First-principles data

r²SCAN+rVV10 run on clean Cu(110) surface after uptake of 5.6 F atoms/nm², A = 0.72 nm² per surface cell (remark: from a provisional projection) finished: mean F-Cu ICOHP (added F bonded to 2 Cu) = -1.72 eV, mean F-Cu bond order ICOBI (added F bonded to 2 Cu) = 0.19